DFT results

At the r2SCAN level, the (11-20) surface of Ti4AlGeN2 (P-6m2) (7.4 Å film) shows a surface formation energy of 2.2 J m⁻².

According to HSE06, Ca$_2$SrBaSb$_2$O (I4mm) has a theoretical band gap E$_g$ of 1.3 eV.

According to HSE06+D3, H$_2$Cd$_2$O$_3$ (P$\bar{3}$m1) has a theoretical min. direct gap of 2.194 eV.

At the HSE06 level, a neutral carbon-site vacancy (next to 4 Si) in MoSi$_2$C$_3$ (P6$_3$mc) (48-atom cell) shows a density of electronic states g(E) within roughly 0.4 eV on either side of the Fermi level of 0.234 states/eV per atom.

According to r2SCAN, a Sc$_3$S$_2$(11$\bar{2}$0) slab (R$\bar{3}$m) (7.1 Å film) has a surface formation energy of 1.2 J m⁻².

At the HSE06 level, a Mo$_4$Nb(100) slab (I4/m) (3.5 Å film) shows a work function Φ of 4.2 eV.

According to optB88-vdW, Cd substituting for Sn in CaLaPt4Sn2 (P-6m2) (1 in 8) has a density of electronic states g(E) within roughly 0.4 eV on either side of the Fermi level of 0.482 states/eV per atom.

According to r2SCAN, the (001) surface of TaPt2 (Cmcm) (11.8 Å film) has a mean nearest-neighbor separation of 2.686 Å, a film thickness (nucleus to nucleus) of 9.454 Å and a min. internuclear distance of 2.675 Å.

According to HISS, a NiZrGe(001) slab (Pnma) (7.3 Å film) has a density of electronic states g(E) within roughly 0.2 eV on either side of the Fermi level of 0.441 states/eV per atom.

At the r2SCAN+D3(BJ)+SOC level, Ag2SiTe3 (Cmc21) shows a theoretical band gap E$_g$ of 0.8 eV.

According to vdW-DF-cx, cadmium replacing iron in FeRb$_3$O$_3$ (C2/m) (1 in 4) (remark: doubtful) has a theoretical largest gap near E$_F$ of 0.617 eV.

According to HISS, hafnium replacing scandium (next to 2 Cu and 10 Ga) in Ga$_9$Cu$_2$Sc$_3$ (C2/m) (1 in 6) has a density of electronic states g(E) within roughly 0.4 eV on either side of the Fermi level of 0.254 states/eV per atom.

According to HSE06, the (11-20) surface of KBiSeTe (R3m) (4.4 Å film) has an ionization potential (IP) of 4.9 eV.

According to r2SCAN, a MnTa$_4$Si(101) slab (P4/mcc) (3.9 Å film) has a surface formation energy of 2.6 J m⁻².

According to SOGGA, the (11-20) surface of CdZnSe2 (R3m) (10.3 Å film) has an ionization potential (IP) of 5.6 eV.

At the HISS level, a NiFe$_2$Mn(11$\bar{2}$0) slab (R$\bar{3}$m) (3.6 Å film) (remark: doubtful: it includes the strain energy of another functional's geometry) shows a surface formation energy of 0.7 J m⁻².

At the r2SCAN level, N substituting for O (site 1 of 3) in MgLa2HfO6 (P21/c) (1 in 24) shows a net spin magnetisation per cell of 1 μB and a maximum local spin moment of 0.691 μB.

At the WC level, Lu substituting for Ca in Ba2CaAl2P4 (P-1) (1 in 4) (remark: doubtful: it includes the strain energy of another functional's geometry) shows a ΔE$_{sub}$ of -0.2 eV.

According to r2SCAN, the (001) surface of beta-CsBiS2 (P21/c) (3.6 Å film) has an ionization potential (IP) of 4.5 eV.

According to HSE06, a neutral scandium-on-yttrium antisite (site 2 of 2) in Sc$_4$Y$_2$O$_9$ (Cm) (30-atom cell, from the pure elements) has an E$_{form}$ of 0.1 eV.

According to r2SCAN+rVV10, a NbZrN(100) slab (P4/nmm) (8.2 Å film) has a work function Φ of 3.3 eV.

According to HSE06, the (100) surface of GdCoSi3 (I4mm) (8.1 Å film) (remark: doubtful: it includes the strain energy of another functional's geometry) has a surface formation energy of 1.3 J m⁻².

According to r2SCAN, V$_2$AlTiC$_4$ (C2/m) has a density of electronic states g(E) within roughly 0.2 eV on either side of the Fermi level of 0.292 states/eV per atom.

According to optPBE-vdW, Ga$_2$In$_2$La$_3$ (C2/m) has a theoretical band gap E$_g$ of 0.0 eV.